RbSnH₃ [Pnma] was studied in r2SCAN meta-GGA, where its Rb 4p PDOS per atom integrated over occupied states equals 6.0, its Rb 4p-band center vs. VBM (occupied states) equals -10.83 eV, its Sn 5s PDOS per atom integrated over occupied states equals 1.5, its Sn 5s-band center vs. VBM (occupied states) equals -5.76 eV, its Sn 5p PDOS per atom integrated over occupied states equals 2.6 and its Sn 5p-band center vs. VBM (occupied states) equals -1.92 eV.